We ran RPBE//r²SCAN+rVV10 on the reaction H(g) → H(surface) on H/Ru(10-10) with 13.1 H atoms nm⁻² adsorbed on the originally clean surface (0.92 nm^2 surface supercell) (remark: r2SCAN+rVV10 missed its lab check; r2SCAN+rVV10's magnetism here may be an artefact) and found that its average ΔE of reaction over the coverage range from zero to the present coverage is -2.68 eV.
We ran RPBE//r²SCAN+rVV10 on the reaction 1/2 N2(g) → N(surface) on N/Ir(100) with 0.9 N atoms nm⁻² adsorbed on the originally clean surface (1.18 nm^2 surface supercell) (remark: r2SCAN+rVV10 missed its lab check) and found that its average ΔE of reaction over the coverage range from zero to the present coverage is 0.20 eV.
When the reaction 1/2 I2(g) → I(surface) on initially bare Si(100), with buckled dimers (p(2×2)), after adsorbing 8.5 I per nm² (1.18 nm² cell) is calculated with HSE06//r²SCAN+rVV10 (remark: r2SCAN+rVV10 missed its lab check on metals; a rebuilt layer, which a real surface needn't reach), the average ΔE of reaction over the coverage range from zero to the present coverage is -1.19 eV and the mean reaction energy between 6.8 nm⁻² and this coverage is 0.74 eV.
When the reaction OH(surface) + 1/2 Cl2(g) → Cl(surface) + 1/2 O2(g) + 1/2 H2(g) on reconstructed SrO-terminated tetragonal SrTiO3(001) after hydroxylation, with bridging OH on two Sr and lattice OH, in which 5.0 OH per nm² have been replaced by Cl (1.21 nm^2 surface supercell) is calculated with rev-vdW-DF2//r²SCAN+rVV10 (remark: not checked against measurements; a rebuilt layer, which a real surface needn't reach), the average ΔE of reaction over the coverage range from zero to the present coverage is 0.83 eV.
We ran RPBE//r²SCAN+rVV10 on the reaction O(surface) + 2 HCl(g) → 2 Cl(surface) + H2O(g) on anatase TiO2(001), initially without adsorbates, modified by swapping 3.1 O per square nanometre for 2 Cl apiece (1.28 nm^2 surface supercell) (remark: not checked against measurements; a rebuilt layer, which a real surface needn't reach; the starting surface has a lower form) and found that its mean reaction energy between 1.6 nm⁻² and this coverage is -0.38 eV.
We ran r²SCAN+rVV10 on the reaction O(surface) + H2S(g) → S(surface) + H2O(g) on initially bare α-quartz SiO2(0001), closed by siloxane bridges, after replacing 0.7 O per nm² by S (1.44 nm^2 surface supercell) (remark: not checked against measurements) and found that its average ΔE of reaction over the coverage range from zero to the present coverage is 1.67 eV.
When the reaction HBr(g) → Br(surface) + 1/2 H2(g) on Br/Rh(111) with 5.4 Br atoms nm⁻² adsorbed on the originally clean surface (0.75 nm^2 surface supercell) is calculated with r²SCAN+rVV10 (remark: this method missed its lab check; r2SCAN+rVV10's magnetism here may be an artefact), the average ΔE of reaction over the coverage range from zero to the present coverage is -1.85 eV.
When the reaction 1/2 Cl2(g) → Cl(surface) on Ge(111) with a full top-site Cl termination (one Cl per top Ge atom) after adsorbing 6.4 Cl per nm² (1.25 nm^2 surface supercell) is calculated with r²SCAN+rVV10 (remark: this method missed its lab check on metals; a rebuilt layer, which a real surface needn't reach), the average ΔE of reaction over the coverage range from zero to the present coverage is -1.09 eV and the mean reaction energy between 4.8 nm⁻² and this coverage is -1.30 eV.